Calculated properties

Formula; Space group; Functional; Bethe-Salpeter binding energy E_b of the first singlet exciton [eV]; Energy difference ΔE between the lowest bright exciton and the lowest singlet state [meV]; Total oscillator strength of the lowest bright exciton [per nm³]; Lowest bright exciton oscillator strength for optimally polarised light [per nm³]; ΔE_ST [meV]
ZrOSCl6; P-1, no. 2; the Bethe-Salpeter equation (on r2SCAN's bands); 1.534; 71; 0.37; 1.1; 899.8